{"compound": "In on pristine free-standing 1L h-BN (single atom)", "system": "at the transition state for passing through", "method": "r2SCAN+rVV10", "sheet deformation energy [eV]": 13.32}
{"compound": "one Ni atom on a free-standing octahedral (1T) SnS2 monolayer missing one S atom from the upper face and a nearest S atom from the lower face", "system": "at the transition state for passing through", "method": "r2SCAN+rVV10", "sheet deformation energy [eV]": 0.82}
{"compound": "one Cu atom on free-standing monolayer 1H-NbS2 with one S vacancy in the upper face", "system": "at the transition state for passing through", "method": "rev-vdW-DF2", "sheet deformation energy [eV]": 2.94}
{"compound": "one Sc atom on free-standing pristine monolayer 1H-WSe2", "system": "at the transition state for passing through", "method": "r2SCAN+rVV10", "sheet deformation energy [eV]": 6.16}
{"compound": "free-standing monolayer h-BN with a four-atom hole (one N and its three neighbours) whose 6 rim atoms are O-substituted, plus one adsorbed Al atom", "system": "at the transition state for passing through", "method": "r2SCAN+rVV10", "sheet deformation energy [eV]": 0.06}
{"compound": "one Kr atom on free-standing graphene with a six-atom hole (one ring)", "system": "at the transition state for passing through", "method": "r2SCAN+rVV10", "deformation energy E_def of the sheet [eV]": 0.02, "net spin moment [μB]": 0.00, "size of the largest atomic moment that opposes the main one (in its PAW sphere) [μB]": 0.59, "size of the largest atomic moment (in its PAW sphere) [μB]": 0.59}
{"compound": "one Bi atom on a free-standing octahedral (1T) TiS2 monolayer missing one S atom from the upper face and a nearest S atom from the lower face", "system": "at the transition state for passing through", "method": "r2SCAN+rVV10", "sheet deformation energy [eV]": 2.34}
{"compound": "one Ca atom on free-standing graphene with a four-atom hole (one C and its three neighbours) whose 6 rim atoms each carry one H", "system": "at the transition state for passing through", "method": "r2SCAN+rVV10", "sheet deformation energy [eV]": 0.91}
{"compound": "lone antimony atom on a free-standing one-layer 1H-WSe2 membrane with a top-side Se vacancy dimer", "system": "at the transition state for passing through", "method": "r2SCAN+rVV10", "sheet deformation energy [eV]": 7.66}
{"compound": "single Ta atom on freestanding pristine monolayer 1H-WS2", "system": "at the transition state for passing through", "method": "r2SCAN+rVV10", "sheet deformation energy [eV]": 8.86}
{"compound": "single Ag adatom on free-standing pristine monolayer 1H-MoS2 under 6% biaxial tensile strain", "system": "at the transition state for passing through", "method": "r2SCAN+rVV10", "sheet deformation energy [eV]": 3.98}
{"compound": "one He atom on free-standing graphene with a divacancy whose 4 rim atoms are replaced by O", "system": "at the transition state for passing through", "method": "r2SCAN+rVV10", "deformation energy E_def of the sheet [eV]": 0.12, "net spin moment [μB]": 0.00}
{"compound": "single Mg atom on freestanding pristine monolayer 1H-NbS2", "system": "at the transition state for passing through", "method": "rev-vdW-DF2", "sheet deformation energy [eV]": 4.95}
{"compound": "one niobium atom on an unsupported 1H-WS2 monolayer with a pair of sulfur vacancies stacked directly above one another in the two faces", "system": "at the transition state for passing through", "method": "r2SCAN+rVV10", "sheet deformation energy [eV]": 5.88}
{"compound": "Pd adatom on a free-standing 1T-SnS2 monolayer containing a single top-layer S vacancy", "system": "at the transition state for passing through", "method": "r2SCAN+rVV10", "sheet deformation energy [eV]": 0.63}
{"compound": "individual V atom on free-standing graphene with a pore-6 defect (six atoms of one ring removed), its 6 edge atoms each decorated with a single H", "system": "at the transition state for passing through", "method": "r2SCAN+rVV10", "sheet deformation energy [eV]": 6.14}
{"compound": "Pt on pristine free-standing 1L h-BN (single atom)", "system": "at the transition state for passing through", "method": "r2SCAN+rVV10", "sheet deformation energy [eV]": 9.30}
{"compound": "lone Ir atom on free-standing graphene with a divacancy edge-decorated by one H per rim atom (4 rim atoms)", "system": "at the transition state for passing through", "method": "r2SCAN+rVV10", "sheet deformation energy [eV]": 5.28}
{"compound": "single Hf atom on freestanding pristine monolayer 1H-WSe2", "system": "at the transition state for passing through", "method": "r2SCAN+rVV10", "remark": "the highest hop lies on one face, not in the crossing", "sheet deformation energy [eV]": 1.07}
{"compound": "single Mn atom on freestanding pristine monolayer 1H-MoTe2", "system": "at the transition state for passing through", "method": "r2SCAN+rVV10", "sheet deformation energy [eV]": 1.54}
{"compound": "one sodium atom on free-standing monolayer 1H-WSe2 with a vacancy of one tungsten and three of its selenium neighbours (cut from the upper face)", "system": "at the transition state for passing through", "method": "r2SCAN+rVV10", "sheet deformation energy [eV]": 1.14}
{"compound": "Na adatom on a free-standing InSe monolayer containing a single top-layer Se vacancy", "system": "at the transition state for passing through", "method": "r2SCAN+rVV10", "sheet deformation energy [eV]": 1.55}
{"compound": "one Rh atom on free-standing monolayer 1H-MoS2 with one S vacancy in the upper face, at 4% biaxial tension", "system": "at the transition state for passing through", "method": "r2SCAN+rVV10", "sheet deformation energy [eV]": 4.03}
{"compound": "lone tantalum atom on a free-standing one-layer 1H-WSe2 membrane with a top-side Se vacancy dimer", "system": "at the transition state for passing through", "method": "r2SCAN+rVV10", "sheet deformation energy [eV]": 1.02}
{"compound": "one Ir atom on free-standing pristine monolayer 1H-MoSe2", "system": "at the transition state for passing through", "method": "r2SCAN+rVV10", "sheet deformation energy [eV]": 5.53}
{"compound": "one K atom on free-standing monolayer 1T-HfS2 with two S vacancies, one in each face and as close as they can be", "system": "at the transition state for passing through", "method": "r2SCAN+rVV10", "sheet deformation energy [eV]": 2.78}
{"compound": "single Al adatom on free-standing pristine monolayer 1H-WSe2 under 4% biaxial tensile strain", "system": "at the transition state for passing through", "method": "r2SCAN+rVV10", "sheet deformation energy [eV]": 3.56}
{"compound": "one Ir atom on free-standing pristine monolayer h-BN", "system": "at the transition state for passing through", "method": "r2SCAN+rVV10", "sheet deformation energy [eV]": 13.68}
{"compound": "one sodium atom on an unsupported 1H-phase NbS2 monolayer with one sulfur vacancy on the upper side", "system": "at the transition state for passing through", "method": "rev-vdW-DF2", "sheet deformation energy [eV]": 3.76}
{"compound": "one Sb atom on unsupported monolayer hexagonal BN containing a Stone-Wales defect", "system": "at the transition state for passing through", "method": "r2SCAN+rVV10", "remark": "the atom heals the defect", "sheet deformation energy [eV]": 5.81}
{"compound": "lone copper atom on a free-standing one-layer 1H-MoS2 membrane with a top-side S vacancy dimer", "system": "at the transition state for passing through", "method": "r2SCAN+rVV10", "sheet deformation energy [eV]": 4.36}
{"compound": "one gold atom on free-standing monolayer 1H-WSe2 with a vacancy of one tungsten and three of its selenium neighbours (cut from the upper face)", "system": "at the transition state for passing through", "method": "r2SCAN+rVV10", "sheet deformation energy [eV]": 0.91}